According to PET-OMAD-S (machine-learned potential), Ca4Cu8PbGeAs6 [I-42m] has a formation energy from the elements of -0.47 eV/atom. At the hybrid DFT (HSE06) level, ordered Ba₀.₅Ca₀.₅HfO₃ [Fm3̄m, no. 225] shows a volumetric mass density of 7.422 g/cm3, an average nearest-neighbor distance of 2.237 Å, a lattice parameter a of 8.263 Å and a mean Ca-site bond distance (CN = 12) of 2.921 Å. At the DFT (r2SCAN) level, the Cu-Au-Sn compound Cu₉AuSn₂ [P4/mmm, no. 123] shows an incompressibility of 136 GPa. According to PBE0, Rb2CdGe [Cmcm] has a calculated energy band gap of 1.14 eV. At the LAK level, the W-Co-Al compound W₂CoAl₃ [R3̄m, no. 166] (ε_biax = +3% in the (0001) plane) shows a mean density of states in a window of roughly ±0.2 eV centred on E_F of 0.285 states/eV per atom. At the CHGNet 0.3.0 (machine-learned potential) level, the nickel silver oxide NiAg₃O₆ [Cmmm, no. 65] (remark: doubtful: it relaxed to a cell whose proportions differ from the given one's by over 8%) shows a cell volume per atom of 12.7 Å³ per atom. According to DFT (PBEsol), the Ca-Zr-Ir-Al compound CaZrIrAl [F4̄3m, no. 216] has an incompressibility of 128 GPa. At the MACE-MPA-0+D3(BJ) (machine-learned potential) level, SrMnSeO6 [P312] shows a C44 of 43.76 GPa, a VRH Poisson's ratio of 0.295, an isotropic aggregate V_P of 6.065 km s⁻¹, an aggregate shear-wave velocity V_S of 3.269 km s⁻¹ and a θ_D from elastic constants of 464.1 K. According to DFT (PBEsol), Li₂Ba₂SbBi [P6̄m2, no. 187] (+3% shear deformation between [0001] and [112̄0]) has a calculated minimum direct energy gap of 0.682 eV. According to DFT (PBEsol), AgGaO2 [Pna21] (+1.8% shear strain between [001] and [010]) has a reflectance (589 nm) of 15.64 %, a real part of the complex refractive index at 589 nm of 2.224, an optical extinction coefficient at a wavelength of 589 nm of 0.389, a real part of the complex refractive index at 193 nm of 1.909 and an optical extinction coefficient at a wavelength of 193 nm of 0.732. According to MACE-MPA-0 (machine-learned potential), CaLa2MnO6 [R-3] has a VRH shear modulus G of 39.86 GPa, a Young's modulus (Voigt–Reuss–Hill average) of 108.1 GPa, a C11 of 213.2 GPa, a C12 of 89.51 GPa, a C13 of 77.10 GPa and a C33 of 214.7 GPa. At the r2SCAN+SOC level, the lead tin zinc telluride PbSnZnTe₃ [I4mm, no. 107] shows a cell volume per atom of 30.8 Å³ per atom. According to DFT (LDA), MgCd5SeTe5 [P3m1] has an effective mass of electrons of 0.07 m0. Measurements on unstrained AuSn (B8_1, P63/mmc) find a band gap of 0 eV (a metal, no gap). At the HSEsol level, δ-AuSn [P6₃/mmc, no. 194] (ε_biax = +2% in the (0001) plane) shows a calculated energy band gap of 0.00 eV. According to DFT (LDA), CdPb₃SSe₃ [Immm, no. 71] (Imm2 ordering, 42% unlike pairs) (remark: doubtful: it includes the strain energy of another functional's geometry) has a formation energy from the elements of -0.48 eV/atom. According to DFT (PBEsol), Co3Pt2Ni3 [R-3m] has a mean density of states in a window of roughly ±0.2 eV centred on E_F of 1.517 states/eV per atom, a spin polarization near the Fermi level of -72.52 % and a largest local spin magnetic moment μ_spin of 1.929 μ_B.